Calculated properties

We ran HSE06 on r2SCAN geometries on the F-43m phase of SiGe with V-for-Ge substitution at 6.25% of the Ge positions (doping level 1.5×10²¹ cm⁻³) (ordered alloy phase, periodic dopants in the neutral charge state, undoped r2SCAN lattice vectors, spin-orbit effects omitted) (remark: not checked against measurements; its carriers are neither clearly free nor bound; the valence band edge is ill-defined) and found that its mean energy of the majority-spin V d level in the conduction band (above the valence band edge) is 1.50 eV, its bottom of the majority-spin V d level in the conduction band (above the valence band edge) is 1.46 eV, its top of the majority-spin V d level in the conduction band (above the valence band edge) is 1.58 eV, its filling of the majority-spin V d level in the conduction band is 0.0 % and its share on V of the majority-spin V d level in the conduction band is 51 %.